Task: estimate the r2SCAN+rVV10 result for non-polar orthorhombic (Pbcn) HfO2 with N on 1.56% of the anion sites and H on 1.56% of the anion sites (stress-free, Hf32O62NH cell) (remark: not checked against measurements).
Answer: smallest of the three pseudocubic lattice parameters 4.909 angstrom, median of the three pseudocubic lattice parameters 5.204 angstrom and maximum pseudocubic lattice parameter 5.705 angstrom

Task: estimate the DFT (r2SCAN) result for polar orthorhombic (Pca21) Hf0.5Zr0.5O2 with Sr on 6.25% of the cation sites and compensating vacancies on 3.12% of the O sites (clamped to the polar phase's (001) plane at -2% biaxial strain, in its own lowest orientation, one quasi-random Hf15Zr15Sr2O62 cell) (remark: not checked against measurements).
Answer: smallest of the three pseudocubic lattice parameters 4.957 angstrom, median of the three pseudocubic lattice parameters 5.184 angstrom and maximum pseudocubic lattice parameter 5.314 angstrom

Q: What does DFT (PBEsol) give for antipolar o-ZrO2 (Pbca) with uncompensated V_O on 3.12% of O sites (lattice-matched to the (001) plane of the polar phase at +2% biaxial strain, in its own lowest-energy orientation, Zr32O62 supercell) (remark: not checked against measurements)?
A: The smallest of the three pseudocubic lattice parameters is 4.932 angstrom, the median of the three pseudocubic lattice parameters is 5.153 angstrom and the maximum pseudocubic lattice parameter is 5.359 angstrom.

Q: What does DFT-LDA give for gadolinium-doped Hf0.5Zr0.5O2, antipolar orthorhombic phase (Pbca), 12.5% of cation sites doped, 3.12% of oxygen sites vacant as compensation (epitaxial constraint: polar phase (111), biaxial strain -2%, orientation of lowest energy for this phase, 1 SQS, Hf14Zr14Gd4O62) (remark: not checked against measurements)?
A: The smallest of the three pseudocubic lattice parameters is 5.029 angstrom, the median of the three pseudocubic lattice parameters is 5.061 angstrom and the maximum pseudocubic lattice parameter is 5.136 angstrom.

Task: estimate the r2SCAN+rVV10 result for antipolar orthorhombic (Pbca) HfO2 with Sc on 9.38% of the cation sites and V on 9.38% of the cation sites (stress-free, one quasi-random Hf26Sc3V3O64 cell) (remark: not checked against measurements).
Answer: smallest of the three pseudocubic lattice parameters 4.950 angstrom, median of the three pseudocubic lattice parameters 5.021 angstrom and maximum pseudocubic lattice parameter 5.186 angstrom

Q: What does DFT (r2SCAN) give for tetragonal (P42/nmc) Hf0.5Zr0.5O2 with Ta on 12.5% of the cation sites and N on 6.25% of the anion sites (stress-free, one quasi-random Hf14Zr14Ta4O60N4 cell) (remark: not checked against measurements)?
A: The smallest of the three pseudocubic lattice parameters is 5.064 angstrom, the median of the three pseudocubic lattice parameters is 5.086 angstrom and the maximum pseudocubic lattice parameter is 5.229 angstrom.

Q: What does DFT (PBEsol) give for antipolar orthorhombic (Pbca) Hf0.5Zr0.5O2 with S on 1.56% of the anion sites (cell and ions relaxed to zero stress, single Hf16Zr16O63S SQS cell) (remark: not checked against measurements)?
A: The smallest of the three pseudocubic lattice parameters is 5.025 angstrom, the median of the three pseudocubic lattice parameters is 5.067 angstrom and the maximum pseudocubic lattice parameter is 5.251 angstrom.

Q: What does DFT (PBEsol) give for P42/nmc-phase ZrO2 whose cation sites are 6.25% Y and whose anion sites are 3.12% H (cell and ions relaxed to zero stress, single Zr30Y2O62H2 SQS cell) (remark: not checked against measurements)?
A: The smallest of the three pseudocubic lattice parameters is 5.080 angstrom, the median of the three pseudocubic lattice parameters is 5.085 angstrom and the maximum pseudocubic lattice parameter is 5.174 angstrom.

Task: estimate the DFT-LDA result for monoclinic (P21/c) ZrO2 with Sr on 3.12% of the cation sites, compensating vacancies on 1.56% of the O sites and uncompensated vacancies on 1.56% of the O sites (stress-free, one quasi-random Zr31SrO62 cell) (remark: not checked against measurements).
Answer: smallest of the three pseudocubic lattice parameters 5.086 angstrom, median of the three pseudocubic lattice parameters 5.193 angstrom and maximum pseudocubic lattice parameter 5.236 angstrom

Task: estimate the DFT (PBEsol) result for terbium-doped HfO2, antipolar orthorhombic phase (Pbca), 18.8% of cation sites doped, 4.69% of oxygen sites vacant as compensation (cell and ions relaxed to zero stress, single Hf26Tb6O61 SQS cell) (remark: not checked against measurements; a more distorted form of the stress-free antipolar phase is lower).
Answer: smallest of the three pseudocubic lattice parameters 5.078 angstrom, median of the three pseudocubic lattice parameters 5.124 angstrom and maximum pseudocubic lattice parameter 5.247 angstrom

Q: What does DFT (r2SCAN) give for scandium-doped HfO2, antipolar orthorhombic phase (Pbca), 6.25% of cation sites doped, 1.56% of oxygen sites vacant as compensation (epitaxial constraint: polar phase (111), biaxial strain -2%, orientation of lowest energy for this phase, 1 SQS, Hf30Sc2O63) (remark: not checked against measurements)?
A: The smallest of the three pseudocubic lattice parameters is 4.978 angstrom, the median of the three pseudocubic lattice parameters is 5.038 angstrom and the maximum pseudocubic lattice parameter is 5.196 angstrom.

Q: What does r2SCAN+rVV10 give for monoclinic P21/c Hf0.25Zr0.75O2 with 12.5% cation-site Al doping and 3.12% of O sites vacant for charge compensation (cell and ions relaxed to zero stress, single Zr21Hf7Al4O62 SQS cell) (remark: not checked against measurements)?
A: The smallest of the three pseudocubic lattice parameters is 5.044 angstrom, the median of the three pseudocubic lattice parameters is 5.178 angstrom and the maximum pseudocubic lattice parameter is 5.216 angstrom.